First-principles data

Calculations on Pb2ScNbO6 [R-3] with HSE06 yield an enthalpy of formation of -2.34 eV per atom. Calculations on Sn4CGe3 [P3m1] with PET-OMAD-S (machine-learned potential) yield an enthalpy of formation of 0.41 eV per atom. Calculations on Ni5Pb [Cmmm] with SevenNet-l3i5 (machine-learned potential) yield an enthalpy of formation of 0.11 eV per atom. Calculations on Ca4Cd4Si3Ge [I4mm] with r²SCAN+D3(BJ)-ATM yield an enthalpy of formation of -0.42 eV per atom.